HISS run on one added water molecule (whole or as two hydroxyls) in amorphous In-Ga oxide (In:Ga = 1:5), at a site beside a void where it rests at charge 0 as two hydroxyls, with O bonded to Ga at 1.92 Å, Ga at 2.02 Å, and O bonded to In at 2.18 Å, In at 2.21 Å (remark: a learned potential made the glass; not checked against measurements, and a related check on crystals missed; one site in one model) finished: energy of two hydroxyls relative to the intact molecule = -0.91 eV
r2SCAN ΔSCF run on β-Si3N4, C-on-Si substitution, charge 0, atom: N with 1 C at 1.52 Å and 2 Si at 1.76 to 1.77 Å, 1.5 Å from the defect (remark: such values missed their lab check) finished: N 1s core-level shift relative to the same site in the perfect crystal = 0.54 eV, N 1s core-level shift with respect to the site-averaged pristine bulk value = 0.24 eV, initial-state N 1s binding-energy shift with respect to the corresponding site in the pristine crystal = 0.73 eV, final-state term of the N 1s CLS (referenced to the equivalent site in the defect-free bulk) = -0.19 eV
rev-vdW-DF2 run on AlF2 on the (111) surface of rhodium finished: shortest Al–Rh bond length between adsorbate and surface = 2.51 Å, longest intra-adsorbate Al-F bond length = 1.71 Å
r2SCAN+rVV10 run on a free-standing (-111) film of 5 cation layers cut from monoclinic (P21/c) Hf0.5Zr0.5O2, Hf and Zr in alternate planes, with 2 × (O replaced by 2 F) on each face per 44 Å² cell (remark: not checked against measurements) finished: surface stress fxx (x along the 6.73 Å cell edge, tensile > 0) = -0.09 N/m, surface stress ⊥ 6.73 Å cell edge (+ tensile, − compressive) = -0.47 N/m, unsigned shear surface stress along the cell's 6.73 Å side = 0.82 N/m
RPBE//rev-vdW-DF2 run on NiSi2 in Fm-3m, (331)-oriented surface, outer planes as cut: Ni/Si/Si/Ni at depths of 0.0/0.3/0.9/1.2 Å (remark: not checked against measurements) finished: surface energy per unit area (at mid-range chemical potentials) = 1.17 J m⁻²
ωB97M-V//ωB97X-D3(BJ) run on gas-phase reaction MoF6 + cyclo[NHSiH2NHSiH2] → Mo(NHSiH2NHSiH2F)F5, second reactant: a molecular model of a silazane ring of two Si; surface modeled: silicon nitride (remark: not checked against measurements; a structure keeps a stray imaginary mode) finished: activation enthalpy at 298 K relative to the separated reactants on the singlet surface = -21.3 kJ/mol
r2SCAN run on As substituting for Si at the Σ5 (001) twist grain boundary in diamond-cubic Si, substituting on the most compressed Si site, charge +1, one solute atom per 1.48 nm² (remark: not checked against measurements; no finite-size charge correction) finished: E_seg relative to a substitutional site in bulk Si (negative if bound) = -0.17 eV
ωB97M-V//ωB97X-D3(BJ) run on gaseous Rh(SiH3)(CO), name: carbonyl(silyl)rhodium finished: Rh 4d component of the MO emptied upon vertical ionization = 78 %, Rh 5s component of the MO emptied upon vertical ionization = 10 %, Si 3p component of the MO emptied upon vertical ionization = 6 %, rms radius of the hole orbital for vertical ionization = 1.3 Å
HSE06 on r2SCAN geometries run on In-Zn-O in the amorphous phase (In:Zn at. ratio 1:3), Zn atom (bonded to 4 O; 3.51 Å from the defect) at an O vacancy (charge +2; the missing O was bonded to 2 In and 2 Zn; nearest metals In at 2.2 Å, Zn at 2.5 Å, Zn at 2.5 Å, In at 2.7 Å and In at 3.2 Å) (remark: such values missed their lab check; a learned potential made the glass) finished: ⁶⁷Zn quadrupolar coupling constant C_Q = 21.3 MHz
HSE06 on r2SCAN geometries run on amorphous InGaZnO4 generated with a cooling rate of 3 K/ps, Ga atom (bonded to 4 O; 2.57 Å from the defect) at interstitial H (charge +1; as a hydroxyl; nearest metals Ga at 2.5 Å, Ga at 2.6 Å, In at 2.6 Å, In at 2.7 Å and In at 2.7 Å) (remark: such values missed their lab check; a learned potential made the glass) finished: C_Q(⁷¹Ga) = 11.2 MHz
PBEsol + Boltzmann transport with a constant mean free path run on CsCl-type BeNi, at the r2SCAN equilibrium geometry (remark: not checked against measurements; the lattice has imaginary phonons at 295 K in one or more functionals) finished: three-axis average of the transverse orbital MR at a field-mean free path product of 100 T nm = 0.68 %, three-axis average of the transverse orbital MR at a field-mean free path product of 1000 T nm = 21 %, orbital LMR at B × MFP = 100 T nm (mean of three axes) = 0.073 %, orbital LMR at B × MFP = 1000 T nm (mean of three axes) = 2.0 %
r2SCAN run on In-Ga-O in the amorphous phase (In:Ga at. ratio 3:1), In atom (neighbours O at 2.07, 2.16, 2.18, 2.31 and 2.37 Å; nearest metal In at 3.23 Å; 2.38 Å from the defect) at an O vacancy (charge +1; the missing O was bonded to 4 In; nearest metals In at 2.2 Å, In at 2.3 Å, In at 2.3 Å, In at 2.4 Å and In at 3.6 Å) (remark: not checked against measurements; a learned potential made the glass; it may ionize in a larger cell; this method's Ga and In couplings were 30 to 70% too small in two measured radicals; the isotropic part lacks core polarization; this form is never the stable one in HSE06) finished: isotropic ¹¹⁵In HFCC = 374 MHz, smallest-magnitude eigenvalue of the In-115 hyperfine matrix = 362 MHz, ¹¹⁵In hyperfine coupling tensor principal component (intermediate in magnitude) = 363 MHz, principal value of A(¹¹⁵In) with the largest magnitude = 397 MHz
HSE06 + one-dimensional multiphonon theory run on 4H-SiC, Ir-on-Si substitution, Si_h site, net magnetic moment 1 μB when the charge is 0 and 2 μB when it is -1 (remark: from an extrapolated curve; such values missed their lab check badly, and real capture can be far faster) finished: direct multiphonon electron capture cross-section at 300 K, charge state 0 = 9.3e-17 cm², direct multiphonon electron capture cross-section at 150 K, charge state 0 = 9.8e-17 cm², direct multiphonon electron capture cross-section at 450 K, charge state 0 = 1.2e-16 cm², direct multiphonon electron capture coefficient at 300 K for the defect in charge state 0 = 1.8e-09 cm³/s, Ea of the electron capture cross section around 300 K, defect initially in charge state 0 = 0.01 eV
RPBE run on single Mo adatom on the Ru(0001) surface whose outermost layer is one-quarter Ta (remark: the same calculation in r2SCAN+rVV10 missed its lab check on metal adatoms; the added element's arrangement is assumed) finished: Ead, free-atom reference (negative for exothermic adsorption) = -5.223 eV
r2SCAN-D4//ωB97X-D3(BJ) run on gas-phase dissociation InCl(OiPr) → InCl + OiPr (remark: not checked against measurements) finished: 0 K bond dissociation energy = 1.22 eV
B2GP-PLYP-D3(BJ)//ωB97X-D3(BJ) run on gaseous MoCp(NO), name: (cyclopentadienyl)(nitrosyl)molybdenum (remark: not checked against measurements; spin-contaminated) finished: VDE (anion) = 1.70 eV
optB88-vdW//rev-vdW-DF2 run on the reaction cyclo[C(CH2CH3)(SiH2)CHCHCHCH]* → (EtCp)* + SiH2* on Ni/Si-terminated NiSi(111) (remark: not checked against measurements) finished: reaction energy E_rxn, non-interacting separate adsorbates = -0.81 eV
HSE06 on r2SCAN geometries run on amorphous multicomponent oxide with In, Ga and Zn cations in a mole ratio of 2:1:2, In atom (neighbours O at 2.06, 2.09, 2.09, 2.11 and 2.17 Å; nearest metal Ga at 2.99 Å; 3.77 Å from the defect) at interstitial H (charge 0; as H on metal; nearest metals Zn at 1.7 Å, Zn at 1.8 Å, In at 2.9 Å, In at 3.3 Å and In at 3.5 Å) (remark: a learned potential made the glass; the structure isn't a minimum in HSE06; this method's Ga and In couplings were 30 to 70% too small in two measured radicals; the isotropic part lacks core polarization; this form is never the stable one in HSE06) finished: isotropic ¹¹⁵In HFCC = -77.7 MHz, smallest-magnitude eigenvalue of the In-115 hyperfine matrix = -74.0 MHz, ¹¹⁵In hyperfine coupling tensor principal component (intermediate in magnitude) = -78.6 MHz, principal value of A(¹¹⁵In) with the largest magnitude = -80.6 MHz
PBEsol run on polar o-ZrO2 with 6.25% of the cations replaced by Sc and 1.56% of the O sites left vacant as compensation, single-domain (111) epitaxial film at +2% in-plane biaxial strain, single Zr30Sc2O63 SQS, 1 ∥ long axis, 3 ∥ polarization defined relative to the fluorite phase (remark: not checked against measurements) finished: elastic constant C11 = 286 GPa, elastic constant C22 = 353 GPa, elastic constant C33 = 359 GPa, elastic constant C23 = 113 GPa, elastic constant C13 = 82 GPa, elastic constant C12 = 106 GPa
r2SCAN run on an O vacancy near the interface of amorphous SiO2 on amorphous InGaZnO4, 4.3 Å into the amorphous SiO2 from interface 2, at a site bonded to 2 Si, Fermi level at the VBM of amorphous InGaZnO4, against O2 molecules (remark: one site in one model; not checked against measurements) finished: formation energy (q = 0) = 5.52 eV
HISS run on α-quartz SiO2 in P3221, Pd-on-Si substitution, spin magnetic moments of 1 and 0 μB in charge states -1 and -2, respectively, metastable in charge state -1 (remark: a lower state was found; such barriers missed their lab check, and real ones can be far lower) finished: classical activation energy for electron capture at charge -1, from the CC diagram = 1.57 eV, Marcus barrier for electron capture in charge state -1 = 0.95 eV
a collision-limit estimate on r2SCAN-D4//PBE0-D3(BJ) run on gas-phase reaction VOCl3 → VOCl2 + Cl (remark: not checked against measurements) finished: log10 of an upper bound on the high-pressure rate constant in s⁻¹ at 200 °C = -21.9, log10 of an upper bound on the high-pressure rate constant in s⁻¹ at 300 °C = -15.0, log10 of an upper bound on the high-pressure rate constant in s⁻¹ at 400 °C = -10.2
optB86b-vdW run on a parallel bilayer of BN sliding from Ab Bc to Ab Ca stacking, at -4% biaxial strain, sites lettered from the bottom, anions in capitals (remark: not checked against measurements; sensitive to the choice of valence shells) finished: Eb = 25.15 meV/Å², energy barrier for interlayer sliding = 3.69 meV per unit cell, area-normalized sliding barrier = 0.734 meV/Å², maximum shear stress along the interlayer sliding path = 262 MPa
r2SCAN run on Si-terminated C54 TiSi2(010) under a thin melt-quenched SiO2 layer, layer of 39 atoms per nm², mean of 2 samples, cut with its top layer 0.72 Å above the next (Ti) layer, 163 Å² surface cell, with a the shortest axis and c the longest (remark: not checked against measurements; a learned potential made the layer; the bare face reconstructs in this cell) finished: fraction of reflected electrons with conserved in-plane wavevector = 0.36, proportion of electrons scattered into another band on reflection = 0.52
r2SCAN+rVV10 run on OH-covered wurtzite ZnO(0001) with 5.6 bridging OH groups per nm², reaction O-H* + SiMe3(NMe2) → O-SiMe3* + HNMe2 (first ligand exchange), 1.08 nm² surface cell (remark: not checked against measurements; a more strongly bound state lies off this path; the polar slab has an unscreened field) finished: adsorption energy prior to reaction, negative for binding = -0.80 eV
r2SCAN on r2SCAN+rVV10 geometries run on clean NiAl(110), O atom (in OS; bonded to S, and to Al of the surface) of reacted SOCl2 (split into OS (on Al and Ni) and 2 × Cl (on Al and Ni)), surface coverage 1.08 nm⁻² (remark: other products may be lower) finished: atoms-in-molecules (AIM) charge on O in the ground state = -1.30 e, Bader charge of O with the core hole (hole charge included) = -0.82 e, change in adsorbate Bader electron population from the ground state to the core-hole state (overestimates electron transfer) = 0.71
PBE0-D3(BJ) run on gaseous GeH3(CF3) finished: electric dipole moment = 2.22 D, orbital energy of the HOMO = -9.38 eV, theoretical HOMO–LUMO gap = 9.04 eV, ZPVE = 97.6 kJ/mol, standard molar entropy S°_m(298 K) = 325 J/(mol K), harmonic wavenumber of the strongest infrared band = 1137 cm-1
r2SCAN-D4//PBE0-D3(BJ) run on the gas-phase reaction Ir(mmp)3 → Ir(mmp)2 + mmp, mmp: 1-methoxy-2-methyl-2-propoxo (remark: not checked against measurements) finished: bond dissociation enthalpy (BDE) at 298 K = 205.6 kJ/mol
r2SCAN-D4//ωB97X-D3(BJ) run on the gas-phase dissociative ionization e⁻ + SiBrI2 → SiBrI + I⁺ + 2 e⁻ (remark: not checked against measurements) finished: thermochemical threshold Eth(0 K) = 12.15 eV
HSE06+rVV10 on r2SCAN+rVV10 geometries run on one Ag atom on free-standing graphene with a single C vacancy, at 6% biaxial tension (remark: not checked against measurements; leaving the opening costs more) finished: out-of-plane migration barrier through the layer from the landing site = 1.15 eV
rev-vdW-DF2//r2SCAN+rVV10 run on hydroxylated monoclinic HfO2(-111), with 2.3 terminal OH and 2.3 bridging OH per nm², (dimethylamino)trimethylsilane adsorbed, 1.31 nm² cell (remark: not checked against measurements) finished: molecular adsorption energy, E(surface + molecule) − E(surface) − E(molecule) = -0.98 eV
binary-encounter-Bethe (BEB) theory on Hartree-Fock orbitals with an ωB97M-V threshold run on gaseous MoCl3I, name: trichloroiodomolybdenum (remark: not checked against measurements; its ionization threshold is unsure; Hartree-Fock's electronic state may differ from DFT's) finished: total electron impact ionisation cross-section at 10 eV = 0.268 Å², total electron impact ionisation cross-section at 12 eV = 0.884 Å², total electron impact ionisation cross-section at 15 eV = 2.83 Å², total electron impact ionisation cross-section at 20 eV = 7.33 Å², total electron impact ionisation cross-section at 30 eV = 12.9 Å², total electron impact ionisation cross-section at 50 eV = 17.1 Å²